Ag2SiSe3 (space group Cmc21), (010) surface, 10.8 Å film; r2SCAN; ionization potential (IP) 5.54 eV
ScTaCr4 (space group F-43m), neutral Sc vacancy, 24-atom cell, from the pure elements; HSE06 (remark: doubtful: it includes the strain energy of another functional's geometry); E_f 5.81 eV
MgBi2F12 (space group #2), nanosheet, layer count 1; HSE12s; electron affinity 7.33 eV
Ti9VSi6 (space group #149), neutral Ti self-interstitial, periodic cell with 32 atoms; PBEsol; electronic density of states near the Fermi level (within about 0.4 eV) 0.714 states/eV per atom
Y6GaSb2 (space group #189), (10-10) facet, film thickness 7.1 Å; r2SCAN; E_vac − EF 3.14 eV
Ti3Nb2VN6 (space group #25), Nb-site W (site 1 of 2), 1/8 substitution; r2SCAN; electronic density of states near the Fermi level (within about 0.4 eV) 0.432 states/eV per atom; DOS spin polarization near EF 7.66 %; total spin magnetic moment of the cell 5.87 μB
Ni2SiO4 (space group Fd-3m), Zr substituting for Ni, 1 in 16; PBEsol; total spin magnetic moment of the cell 28 μB; highest spin moment of any atom 1.559 μB
Ta2Nb5 (space group #139), (110) facet, film thickness 4.6 Å; PBEsol+DMFT; maximum dynamically screened moment of a d shell in the paramagnetic state 0.150 μB; instantaneous d-shell moment (maximum over sites) 1.763 μB; quasiparticle mass renormalization 1.093
TiTaNbMo6 (space group #42), (010) facet, film thickness 13.3 Å; HSE06; electronic density of states near the Fermi level (within about 0.2 eV) 0.653 states/eV per atom
CsO3Br (space group R3m), (11-20) surface, 6.4 Å film; HSE06; computed band gap 6.30 eV
Mg2NiO4 (space group #74); HSE06; computed widest DOS gap near the Fermi level EF 2.003 eV; computed gap between the highest occupied and lowest unoccupied levels 2.003 eV
V4C2Si (space group #63), neutral vanadium-site vacancy (3-fold site), 42-atom supercell, elemental reference states; SOGGA (remark: doubtful: it includes the strain energy of another functional's geometry); E_f 3.76 eV
kapellasite (H6Cu3ZnO6Cl2), neutral H-site vacancy, 36-atom supercell, elemental reference states; vdW-DF2 (remark: doubtful: it includes the strain energy of another functional's geometry); E_f 1.76 eV
K2RuCl4Br2 (space group #139), (100) facet, film thickness 10.4 Å; HSE06; magnetic moment 0.22 μB per atom
Mg3Cu2Zn2P4 (space group #164), P-site As (3-fold site), 1/12 substitution; r2SCAN; a-axis length 3.932 Å; lattice constant c 13.42 Å; average bond length at the dopant site (3 nearest neighbors) 2.358 Å; volume change per atom 0.424 %
copper zinc tin sulphide (space group #112), neutral S-on-Sn antisite, 32-atom supercell, elemental reference states; SevenNet-l3i5 (machine-learned potential); E_f 2.65 eV
Pd3AuCu (space group C2/c); LDA; electronic density of states near the Fermi level (within about 0.2 eV) 1.137 states/eV per atom
LaRhIn (space group P31m), neutral La-on-In antisite, 27-atom cell; r2SCAN; average nearest-neighbor outward relaxation at the defect site 0.089 Å; maximum host-atom displacement Δr_max 0.213 Å
Ti2AlC (space group #166), neutral C-site vacancy, 28-atom supercell, elemental reference states; r2SCAN+rVV10; E_f 3.42 eV
Ag3Cu2 (space group #166), (10-11) facet, film thickness 12.0 Å; r2SCAN; γ_surf 1.07 J m⁻²
12H-cadmium diiodide (space group #164), nanosheet, layer count 1; LDA; formation enthalpy -0.95 eV/atom
Pd5SnGe (space group #123), Sn-site Cd, 1/4 substitution; PET-MAD-S 1.6 (machine-learned potential); substitution energy 0.48 eV
FeCoPt (space group I4mm), (100) surface, 6.7 Å film; r2SCAN; E_vac − EF 4.40 eV
PdTl2Br2Cl4 (space group I4/mmm); PBEsol; reciprocal of the direction-averaged inverse hole effective mass 0.964 m₀
CuFeCl3Br (space group P1); r2SCAN; highest spin moment of any atom 3.783 μB
YScIr (space group #189); MACE-MPA-0 (machine-learned potential); B0 93 GPa
CoTi2Si2 (space group #127), (100) facet, film thickness 5.9 Å; HSEsol (remark: doubtful: it includes the strain energy of another functional's geometry); γ_surf 2.80 J m⁻²
LiTaNb2O8 (space group #2); DD-RSH-CAM; computed band gap 5.85 eV
Ti5NbC2N4 (space group #156), neutral Nb-on-Ti antisite (site 4 of 5), 48-atom supercell, elemental reference states; HSE06 (remark: doubtful: it includes the strain energy of another functional's geometry); E_f 1.28 eV
Ge2Bi2Te5 (space group #160), Bi-site Sb (site 2 of 2), 1/8 substitution; r2SCAN+rVV10; a-axis length 4.255 Å; lattice constant c 54.26 Å; average bond length at the dopant site (6 nearest neighbors) 3.106 Å; volume change per atom -0.444 %
Ru2Co3Ni2 (space group #8), (010) facet, film thickness 5.3 Å; HSE06; electronic density of states near the Fermi level (within about 0.2 eV) 0.292 states/eV per atom; DOS spin polarization near EF -22.23 %; highest spin moment of any atom 2.315 μB
PtZn2Al (space group #194), Al-site Si, 1/8 substitution; PBEsol; electronic density of states near the Fermi level (within about 0.4 eV) 0.204 states/eV per atom